With HSE06-D3(BJ)//r2SCAN+rVV10, we obtain for the reaction Hf* + 4 F* + 3 HCOOH(g) → Hf vacancy + HfF(HCOO)3(g) + 3 HF(g) at a top Hf atom (originally bonded to 6 F) on (100) surface of HfF₄ (1.52 nm² surface cell) (remark: r2SCAN+rVV10 missed its lab check on which materials etch) an overall reaction energy per atom removed of 3.70 eV.

Calculations on the reaction Al* + 3 F* + 2 SiBr4(g) → Al vacancy + AlFBr2(g) + 2 SiFBr3(g) at a top Al atom (originally bonded to 5 F) on 5-fold site of α-AlF₃(011̄2) (1.92 nm² surface cell) with RPBE//r2SCAN+rVV10 (remark: r2SCAN+rVV10 missed its lab check on which materials etch) yield an overall reaction energy per atom removed of 2.71 eV.

Calculations on the etch reaction NiCl2(s) + Hdmae(g) → NiCl(dmae)(g) + HCl(g) (dmae = 2-dimethylaminoethoxide) of solid NiCl₂ (R-3m) with RPBE//r2SCAN+rVV10 (remark: only r2SCAN+rVV10 has a lab check's verdict) yield an overall reaction energy per atom removed of 0.90 eV.

Calculations on the reaction Hf* + 4 Cl* + 2 CH4(g) → Hf vacancy + HfCl2(CH3)2(g) + 2 HCl(g) at a top Hf atom (originally bonded to 4 O and 3 Cl) on Cl-covered monoclinic HfO₂(1̄11), 9.2 Cl atoms/nm² (1.31 nm² surface cell) with r2SCAN+rVV10 (remark: this method missed its lab check on which materials etch; includes the strain of a crowded layer; may include a rearrangement of the surface) yield an overall reaction energy per atom removed of 5.83 eV.